Simulation summary

Task: estimate the PBE result for Fe3SSe2 (P-3m1, No. 164).
Answer: net magnetization 0.9 μB/atom

Q: What does PBE0 give for Mn2ZrTiO6 (manganese zirconium titanium oxide) (R3, No. 146)?
A: The theoretical bandgap energy is 3.3 eV.

Q: What does PET-OMAD-S (machine-learned potential) give for Ga8P7As (Cm, No. 8)?
A: The heat of formation is -0.3 eV per atom.

Task: estimate the PET-OMat-S (machine-learned potential) result for GdInN2 (gadolinium indium nitride) (R-3m, No. 166) ((0001) biaxial strain, ε = +3%).
Answer: average volume per atom 15 Å³ per atom